Simulation summary

## Si₀.₅Ge₀.₅(100)(2×1) surface with one hydrogen atom bonded to each end of every dimer, N atom (in C6H18N3Sn; bonded to 2 C and Sn; one of 3 alike) of reacted Sn(NMe2)4 (split into C6H18N3Sn (on Ge) and C2H6N (on Si)), adsorbed at an areal density of 0.82/nm²
r²SCAN ΔSCF on r²SCAN+rVV10 geometries results
remark: not checked against measurements; one random arrangement of the alloy; other products may be lower
core-level N 1s binding-energy shift (relative to N bonded to 2 C and Sn in gaseous Sn(NMe2)4): -1.09 eV
initial-state part of the N 1s shift (relative to N bonded to 2 C and Sn in gaseous Sn(NMe2)4): 0.30 eV
final-state (screening) part of the N 1s shift (relative to N bonded to 2 C and Sn in gaseous Sn(NMe2)4): -1.39 eV

## Hf₀.₂₅Zr₀.₇₅O₂ in the tetragonal P42/nmc phase with 6.25% germanium substitution on the cation sublattice, relaxed lattice parameters and positions (zero stress), one Zr₂₃Hf₇Ge₂O₆₄ SQS, no configurational averaging
HSE06 results
remark: not checked against measurements; the cell is held, and may deform if free
mean optical permittivity: 4.61